Computed values

| Compound | Symmetry | Case | Functional | Result |
|---|---|---|---|---|
| HfMn3Co3Ni | R-3m | (11-20) face | DFT-r2SCAN | surface formation energy 2.31 J/m² |
| SrRh2Ge4 | Pm | - | DFT-r2SCAN | magnetization M 0.00 μB per atom |